crystal & space group & case & method & Bader charge of the Au atom in charge state +1 [e] & Bader charge of the Au atom in charge state -1 [e] \\
\hline
ordered AlSb0.5As0.5 & P-4m2 & gold at an interstitial site, ordered alloy & r2SCAN+rVV10 & -0.93 & -1.38 \\